- a-InGaZnO<sub>4</sub> (low density, 4.75 g/cc), In atom (with a share of the trapped electrons; neighbours O at 2.01, 2.18 and 2.21 Å; nearest metal In at 2.77 Å; 2.19 Å from the defect) at an O vacancy (charge 0; the missing O was bonded to 2 In and 1 Zn; nearest metals In at 2.1 Å, In at 2.2 Å, Zn at 2.5 Å, Zn at 2.8 Å and Zn at 3.6 Å): r2SCAN (remark: not checked against measurements; a learned potential made the glass; with the core hole its sign may differ) In 1s XPS binding energy shift (initial-state approximation) referenced to the mean of all In sites in the defect-free film 0.52 eV, initial-state contribution to the In 1s binding energy shift, referenced to the same atom with no defect present 0.43 eV